First-principles data

Q: What does PBE give for SeTe<sub>5</sub> [C2]?
A: The volume is 33.9 Å³ per atom.

Q: What does SevenNet-l3i5 (machine-learned potential) give for neutral interstitial Ga (Ga<sub>i</sub>) in GaLuO<sub>3</sub> [C2/m] (30-atom supercell, elemental reference states)?
A: The defect formation energy is 2.85 eV.

Task: estimate the PBEsol result for a (001)-oriented Ge<sub>2</sub>O<sub>6</sub>Ti surface [C2] (17.3 Å slab).
Answer: mean distance to the nearest neighbour 1.748 Å, distance between the film's outermost nuclei 15.04 Å and shortest distance between two atoms 1.723 Å

Q: What does PBE give for PtRu<sub>2</sub> [Immm]?
A: The density of states within about 0.2 eV of the Fermi level is 0.845 states/eV per atom and the mean Fermi velocity is 4.702 10⁵ m/s.